Calculated properties

the gas-phase ion-pair formation e⁻ + SiH(NMe2) → SiH⁻ + NMe2⁺ (rearranged) + e⁻ was studied in PBE0-D3(BJ)//ωB97X-D3(BJ) (remark: not checked against measurements), where its thermochemical threshold Eth(0 K) equals 8.48 eV.
the gas-phase dissociative electron attachment e⁻ + YH(tBu)2 → Y(tBu)2 + H⁻ was studied in ωB97M-V//ωB97X-D3(BJ) (remark: not checked against measurements), where its thermochemical threshold Eth(0 K) equals 2.42 eV.
the EI fragmentation Cr(C₆H₆)(CO)₃ + e⁻ → [C₆H₆]⁺ + Cr(CO)₃ + 2e⁻ (gas phase) was studied in ωB97M-V//ωB97X-D3(BJ) (remark: not checked against measurements; the double hybrid and the other functionals disagree; a ground state's spin is unsure), where its thermochemical threshold Eth(0 K) equals 11.76 eV.
the gas-phase dissociative ionization e⁻ + Si(NMe2)2(OiPr) → Si(NMe2)(OiPr) + NMe2⁺ (rearranged) + 2 e⁻ was studied in ωB97M-V//ωB97X-D3(BJ) (remark: not checked against measurements), where its thermochemical threshold Eth(0 K) equals 7.49 eV.